DFT results

Formula, Symmetry, System, Method, Remark, Principal ¹¹⁹Sn hyperfine value (smallest in size) [MHz], Principal ¹¹⁹Sn hyperfine value (middle in size) [MHz], Principal ¹¹⁹Sn hyperfine value (largest in size) [MHz]
rutile stannic oxide, P42/mnm, "vacancy on the tin sublattice, charge -3, spin 1/2, about C1 symmetry, nucleus: Sn with 6 O at 1.94 to 2.10 Å, 4.74 Å from the atom with the most spin", hybrid DFT (HSE06), the isotropic part lacks core polarization, 10.4, 13.5, 13.7